HSE06 on r²SCAN geometries predicts that an O atom (bonded to 2 In, 1 Ga and 1 Zn; 3.69 Å from the defect) at an O vacancy (charge +2; the missing O was bonded to 1 In, 1 Ga and 2 Zn; nearest metals Ga at 2.4 Å, In at 2.5 Å, Zn at 2.5 Å, Zn at 2.8 Å and Ga at 3.2 Å) in amorphous InGaZnO4 of low density (5.53 g/cm³) (remark: such values missed their lab check; a learned potential made the glass) has a ¹⁷O quadrupolar coupling constant C_Q of -2.43 MHz.